First-principles data

According to r2SCAN+rVV10, the reaction Zr-O-H* + Zr(NMe2)4 → Zr-O-Zr(NMe2)3* + HNMe2 (next cycle's ligand exchange; following O-H* + ZrCl4 → O-ZrCl3* + HCl and then O-ZrCl3* + H2O → O-ZrCl2(OH)* + HCl and then O-ZrCl2(OH)* + H2O → O-ZrCl(OH)2* + HCl and then O-ZrCl(OH)2* + H2O → O-Zr(OH)3* + HCl; the grafted Zr is bonded to one O and one OH of the surface) on α-cristobalite SiO2(101) with 4.9 single silanols per nm² (1.63 nm² cell) (remark: so low a frequency is only rough) has a lower bound on the imaginary frequency of the transition state of 166 1/cm.

According to r2SCAN+rVV10, the etch step *Al + *OH + HCl(g) + H2O(g) → *Al-Cl + H2O(g) + H2O(g) (HCl turning OH into H2O, with H2O as the proton's relay) on AlN(10-10) passivated with a single OH on every outermost Al and a single H on every outermost N (0.93 nm² cell) (remark: the saddle covers only a later part of the step; the surface is metastable, as it has a lower form; so low a frequency is only rough) has a lower bound on the imaginary frequency of the transition state of 116 1/cm.

According to r2SCAN+rVV10, the reaction SnH2* → SnH* + H* (decomposition of an adsorbed fragment; the group's H moves to a surface Ge atom that is two bonds from its site) bridging the two atoms of one dimer (Ge and Ge) on Ge/Si(001)-2×1 with its top layer made of Ge and nothing else adsorbed (2.36 nm² cell) (remark: so low a frequency is only rough) has a lower bound on the imaginary frequency of the transition state of 96 1/cm.

At the r2SCAN+rVV10 level, the etch step (*Si)Si(OH)3 + H2O(g) → *SiH + Si(OH)4(g) (H2O breaking the last Si-Si back bond; once the site has reacted with 2 H2O) on Si(110):H (1 H per top Si) (1.25 nm² cell) (remark: so low a frequency is only rough) shows a lower bound on the imaginary frequency of the transition state of 94 1/cm.

According to r2SCAN+rVV10, the etch step (*Ge)3GeF + H2O(g) + H2O(g) → (*Ge)3Ge(OH) + HF(g) + H2O(g) (H2O replacing F, with a second H2O as the proton's relay) on (111) surface of germanium with one F atop every top-layer Ge atom (1.25 nm² cell) has a lower bound on the imaginary frequency of the transition state of 117 1/cm.